{"formula": "orthorhombic Ga4PAsSb2", "sg": "Pmm2, No. 25", "xc": "PBEsol", "ΔHf [eV atom⁻¹]": -0.19}
{"formula": "tetragonal In2PBi", "sg": "I-42d, No. 122", "xc": "r2SCAN", "ΔHf [eV atom⁻¹]": -0.19}
{"formula": "Y2Sc2AlN5", "sg": "R3m", "xc": "PBEsol", "ΔHf [eV atom⁻¹]": -1.71}
{"formula": "cubic rubidium niobium selenide Rb3NbSe4", "sg": "I-43m, No. 217", "xc": "r2SCAN", "ΔHf [eV atom⁻¹]": -1.31}
{"formula": "YRhAgZn", "sg": "F-43m", "xc": "PBEsol+SOC", "remark": "doubtful: it includes the strain energy of another functional's geometry", "ΔHf [eV atom⁻¹]": -0.35}
{"formula": "monoclinic tin carbide Sn7C", "sg": "Pm, No. 6", "xc": "r2SCAN", "ΔHf [eV atom⁻¹]": 0.41}
{"formula": "orthorhombic Au-Ag-Bi-In compound Au2AgBi3In2", "sg": "C222, No. 21", "xc": "PBEsol", "ΔHf [eV atom⁻¹]": 0.05}
{"formula": "SrPdIn", "sg": "C2/m", "xc": "vdW-DF-cx", "ΔHf [eV atom⁻¹]": -0.65}
{"formula": "K2Al2Se3S", "sg": "P1", "xc": "WC", "ΔHf [eV atom⁻¹]": -1.20}
{"formula": "orthorhombic Eu-Bi compound Eu2Bi3", "sg": "Immm, No. 71", "xc": "PET-OMat-S (machine-learned potential)", "ΔHf [eV atom⁻¹]": -0.68}
{"formula": "MoRu2Si", "sg": "P4/mmm", "xc": "LDA", "ΔHf [eV atom⁻¹]": -0.39}
{"formula": "tetragonal copper mercury titanium sulfide Cu2HgTiS4", "sg": "I-42m, No. 121", "xc": "PBEsol", "ΔHf [eV atom⁻¹]": -0.62}
{"formula": "trigonal ZrTi2S3Se3", "sg": "P3m1, No. 156", "xc": "HSE06+D3(BJ)", "ΔHf [eV atom⁻¹]": -1.50}
{"formula": "tetragonal Zr-Zn-Sn compound Zr4ZnSn", "sg": "I422, No. 97", "xc": "LDA", "remark": "doubtful: it includes the strain energy of another functional's geometry", "ΔHf [eV atom⁻¹]": -0.31}
{"formula": "tetragonal lanthanum ruthenium selenide La2RuSe", "sg": "P4/mmm, No. 123", "xc": "mBEEF", "ΔHf [eV atom⁻¹]": -1.04}
{"formula": "monoclinic barium tungsten oxide BaW2O6", "sg": "C2/m, No. 12", "xc": "HSE06", "ΔHf [eV atom⁻¹]": -2.37}
{"formula": "cubic gold germanide Au3Ge", "sg": "Pm-3m, No. 221", "xc": "r2SCAN", "ΔHf [eV atom⁻¹]": 0.16}
{"formula": "orthorhombic cesium zinc iodide CsZnI3", "sg": "Cmc21, No. 36", "xc": "PET-MAD-S 1.6 (machine-learned potential)", "ΔHf [eV atom⁻¹]": -1.32}
{"formula": "CaScAu2Ga2", "sg": "P-3m1", "xc": "r2SCAN", "ΔHf [eV atom⁻¹]": -0.82}
{"formula": "LiYCu4", "sg": "F-43m", "xc": "r2SCAN", "ΔHf [eV atom⁻¹]": -0.18}
{"formula": "TaPt3", "sg": "Pm-3m", "xc": "TM", "ΔHf [eV atom⁻¹]": -0.52}
{"formula": "La2PdCuGe2", "sg": "P-6m2", "xc": "SOGGA", "ΔHf [eV atom⁻¹]": -0.80}
{"formula": "trigonal lithium aluminum selenide LiAlSe2", "sg": "P-3m1, No. 164", "xc": "r2SCAN+SOC", "remark": "doubtful: it includes the strain energy of another functional's geometry", "ΔHf [eV atom⁻¹]": -1.19}
{"formula": "orthorhombic barium calcium cadmium arsenide BaCaCdAs2", "sg": "Cmc21, No. 36", "xc": "LDA", "remark": "doubtful: it includes the strain energy of another functional's geometry", "ΔHf [eV atom⁻¹]": -1.02}
{"formula": "hexagonal scandium vanadium boride ScVB4", "sg": "P6/mmm, No. 191", "xc": "r2SCAN", "ΔHf [eV atom⁻¹]": -0.88}
{"formula": "ZnHgTeSe", "sg": "Cm", "xc": "HSE06", "ΔHf [eV atom⁻¹]": -0.50}
{"formula": "monoclinic Ba-Sr-Ag-In compound BaSr3Ag4In4", "sg": "Pm, No. 6", "xc": "HSE06", "ΔHf [eV atom⁻¹]": -0.38}
{"formula": "tetragonal Pt-Pd-In compound PtPd2In", "sg": "P4/mmm, No. 123", "xc": "HSE06", "ΔHf [eV atom⁻¹]": -0.58}
{"formula": "trigonal Hf-Zr-In compound HfZr3In2", "sg": "P-3m1, No. 164", "xc": "PBEsol", "ΔHf [eV atom⁻¹]": -0.27}
{"formula": "NaB2NbO6", "sg": "R-3", "xc": "r2SCAN", "ΔHf [eV atom⁻¹]": -2.65}
{"formula": "Sr2Au3Ga", "sg": "Pmm2", "xc": "r2SCAN", "ΔHf [eV atom⁻¹]": -0.76}
{"formula": "tetragonal Ta-W-Ir compound Ta2W2Ir", "sg": "I4/mmm, No. 139", "xc": "optB88-vdW", "ΔHf [eV atom⁻¹]": -0.23}